HCl-modified (3.6 nm⁻²) reconstructed a-Al2O3 surface with OH, recoil ejection of Cl from the surface, kick along the outward normal to the Cl atom, which has no covalent bonds to the surface and is outermost, 1.11 nm² cell at 0 K, one trajectory after a recoil of 6.957 eV | r2SCAN molecular dynamics (remark: a learned potential made the glass) | site-projected magnetic moment of the Cl (atomic spheres) at 68.68 fs 0.00 Bohr magnetons | site-projected magnetic moment of the Cl (atomic spheres) at 82.18 fs 0.00 Bohr magnetons | site-projected magnetic moment of the Cl (atomic spheres) at 95.68 fs 0.00 Bohr magnetons